First-principles data

[LDA] RhNaS2 in P-3m1, trigonal, (11-20) slab, slab thickness = 5.4 Å: WF = 4.76 eV
[PBEsol+U] trirutile Ta2ZnO6, Ni incorporated on the Zn sublattice, 1 of 4 replaced: net spin magnetization integrated over the cell = 1.999 μ_B, highest spin magnetic moment among all atomic sites = 1.770 μ_B